{"formula": "CoNiPt6", "sg": "#139", "xc": "DFT (PBEsol)", "atomic volume [A^3/atom]": 14.0}